| Compound | Case | Theory | Remark | Transition-state energy relative to the isolated neutral dangling bond and gas-phase H2O [eV] |
|---|---|---|---|---|
| a Si dangling bond (backed by one Ge, one O and one Si) near the interface of HfO2/SiO2 on Si0.5Ge0.5(001) strained to Si | 0.4 Å into the Si0.5Ge0.5 from interface 4, the lower (001) face of Si0.5Ge0.5 against SiO2, total charge 0, reaction: Si• + H2O → Si-OH + H | RPBE | one path at one site in one model; the released atom ends up bonded, not free; more than one step, with one saddle converged; not checked against measurements | 0.50 |